Simulation summary

amorphous In-Ga-Zn oxide (In:Ga:Zn = 1:1:2), O atom (bonded to 3 In and 1 Ga; 3.39 Å from the defect) at interstitial H (charge +1; as a hydroxyl; nearest metals Zn at 2.3 Å, In at 2.6 Å, In at 2.8 Å, Ga at 2.8 Å and Zn at 3.3 Å) by r2SCAN meta-GGA (remark: not checked against measurements; a learned potential made the glass; without the cell's charged background, about 0.2 eV higher per unit of positive charge; with the core hole its sign may differ) → initial-state O 1s core-level shift (CLS) from the mean O binding energy in the defect-free film 0.76 eV, initial-state ΔBE(O 1s) vs. the same atom without the defect 0.04 eV
amorphous In-Ga-Zn-O (In:Ga:Zn = 2:2:1), O atom (bonded to 2 In and 1 Ga; 3.66 Å from the defect) at interstitial H (charge -1; as H on metal; nearest metals In at 1.9 Å, In at 2.0 Å, Ga at 2.6 Å, Ga at 3.1 Å and In at 3.1 Å) by r2SCAN meta-GGA (remark: not checked against measurements; a learned potential made the glass; usually not the lowest form at this charge; without the cell's charged background, about 0.2 eV higher per unit of positive charge; with the core hole its sign may differ) → initial-state O 1s core-level shift (CLS) from the mean O binding energy in the defect-free film -0.39 eV, initial-state ΔBE(O 1s) vs. the same atom without the defect -0.17 eV
amorphous InGaZnO4 of low density (4.75 g/cm³), O atom (neighbours Ga at 1.85 Å (which has 5 O), Ga at 1.90 Å (5 O), Ga at 1.91 Å (5 O)), defect-free, quenched sample 5 by r2SCAN meta-GGA (remark: not checked against measurements; a learned potential made the glass) → initial-state O 1s core-level shift (CLS) from the mean O binding energy in the defect-free film -0.30 eV
amorphous In-Ga-Zn-O (In:Ga:Zn = 5:1:6), O atom (bonded to 3 In and 1 Zn; 2.68 Å from the defect) at an O vacancy holding two H (charge +2; as one H on metal and a hydroxyl; the missing O was bonded to 1 In and 3 Zn; nearest metals Zn at 1.8 Å, In at 2.0 Å, Zn at 2.4 Å, Zn at 2.4 Å and In at 3.6 Å) by r2SCAN meta-GGA (remark: not checked against measurements; a learned potential made the glass; includes a lasting rearrangement of the glass; without the cell's charged background, about 0.2 eV higher per unit of positive charge; with the core hole its sign may differ) → initial-state O 1s core-level shift (CLS) from the mean O binding energy in the defect-free film 0.03 eV, initial-state ΔBE(O 1s) vs. the same atom without the defect 0.03 eV
amorphous Ga2O3, O atom (bonded to 3 Ga; 3.47 Å from the defect) at an O vacancy (charge 0; the missing O was bonded to 3 Ga; nearest metals Ga at 1.6 Å, Ga at 1.6 Å, Ga at 3.0 Å, Ga at 3.1 Å and Ga at 3.8 Å) by r2SCAN meta-GGA (remark: not checked against measurements; a learned potential made the glass; with the core hole its sign may differ) → initial-state O 1s core-level shift (CLS) from the mean O binding energy in the defect-free film -0.17 eV, initial-state ΔBE(O 1s) vs. the same atom without the defect 0.19 eV
amorphous In-Ga-Zn oxide (In:Ga:Zn = 10:1:1), O atom (bonded to 3 In and 1 Ga; 3.51 Å from the defect) at an O vacancy (charge +2; the missing O was bonded to 4 In; nearest metals In at 2.1 Å, In at 2.4 Å, In at 2.6 Å, In at 2.6 Å and Zn at 3.4 Å) by r2SCAN meta-GGA (remark: not checked against measurements; a learned potential made the glass; without the cell's charged background, about 0.2 eV higher per unit of positive charge; with the core hole its sign may differ) → initial-state O 1s core-level shift (CLS) from the mean O binding energy in the defect-free film -0.09 eV, initial-state ΔBE(O 1s) vs. the same atom without the defect 0.12 eV
amorphous In-Ga-Zn-O (In:Ga:Zn = 2:1:1), O atom (bonded to 1 In and 3 Zn; to 1 In and 4 Zn without the defect; 3.08 Å from the defect) at an O vacancy holding one H (charge -1; as H on metal; the missing O was bonded to 2 In and 1 Ga; nearest metals In at 1.9 Å, Ga at 2.1 Å, In at 2.3 Å, Zn at 2.7 Å and Zn at 3.2 Å) by r2SCAN meta-GGA (remark: not checked against measurements; a learned potential made the glass; it may ionize in a larger cell; metals trap two of the electrons, and in HSE06 such forms are almost never as stable as charge +1; without the cell's charged background, about 0.2 eV higher per unit of positive charge; with the core hole its sign may differ) → initial-state O 1s core-level shift (CLS) from the mean O binding energy in the defect-free film -0.32 eV, initial-state ΔBE(O 1s) vs. the same atom without the defect -0.20 eV
amorphous In-Ga-Zn-O (In:Ga:Zn = 1:3:2), O atom (bonded to 2 Ga and 1 Zn; 3.71 Å from the defect) at interstitial H (charge -1; as H on metal; nearest metals Zn at 1.6 Å, Ga at 1.8 Å, Zn at 2.8 Å, Zn at 2.9 Å and Ga at 2.9 Å) by r2SCAN meta-GGA (remark: not checked against measurements; a learned potential made the glass; usually not the lowest form at this charge; without the cell's charged background, about 0.2 eV higher per unit of positive charge; with the core hole its sign may differ) → initial-state O 1s core-level shift (CLS) from the mean O binding energy in the defect-free film -0.26 eV, initial-state ΔBE(O 1s) vs. the same atom without the defect 0.20 eV
amorphous InGaO_x (In/Ga = 2/1), O atom (bonded to 4 In and 1 Ga; 3.07 Å from the defect) at an O vacancy (charge 0; the missing O was bonded to 4 In; nearest metals In at 1.9 Å, In at 2.1 Å, In at 2.2 Å, In at 2.6 Å and In at 3.6 Å) by r2SCAN meta-GGA (remark: not checked against measurements; a learned potential made the glass; it may ionize in a larger cell; with the core hole its sign may differ) → initial-state O 1s core-level shift (CLS) from the mean O binding energy in the defect-free film 0.03 eV, initial-state ΔBE(O 1s) vs. the same atom without the defect 0.06 eV
non-crystalline In2O3, O atom (neighbours In at 2.09 Å (which has 6 O), In at 2.09 Å (5 O), In at 2.23 Å (5 O); 3.59 Å from the defect) at an O vacancy (charge +2; the missing O was bonded to 3 In; nearest metals In at 2.5 Å, In at 2.9 Å, In at 3.2 Å, In at 3.6 Å and In at 3.8 Å) by r2SCAN meta-GGA (remark: not checked against measurements; a learned potential made the glass; includes a lasting rearrangement of the glass; without the cell's charged background, about 0.2 eV higher per unit of positive charge; with the core hole its sign may differ) → initial-state O 1s core-level shift (CLS) from the mean O binding energy in the defect-free film -0.28 eV, initial-state ΔBE(O 1s) vs. the same atom without the defect -0.51 eV
amorphous In-Ga-Zn oxide (In:Ga:Zn = 2:3:1), O atom (bonded to 2 Ga and 1 Zn; 3.97 Å from the defect) at interstitial H (charge +1; as a hydroxyl; nearest metals Ga at 2.4 Å, Ga at 2.5 Å, Ga at 2.8 Å, Ga at 2.8 Å and In at 3.2 Å) by r2SCAN meta-GGA (remark: not checked against measurements; a learned potential made the glass; without the cell's charged background, about 0.2 eV higher per unit of positive charge; with the core hole its sign may differ) → initial-state O 1s core-level shift (CLS) from the mean O binding energy in the defect-free film 0.22 eV, initial-state ΔBE(O 1s) vs. the same atom without the defect 0.02 eV
amorphous In-Ga-Zn-O (In:Ga:Zn = 3:1:1), O atom (neighbours Ga at 1.95 Å (which has 4 O), In at 2.15 Å (5 O), In at 2.18 Å (5 O), In at 2.25 Å (6 O)), quenched structure 4, no defects by r2SCAN meta-GGA (remark: not checked against measurements; a learned potential made the glass) → initial-state O 1s core-level shift (CLS) from the mean O binding energy in the defect-free film 0.78 eV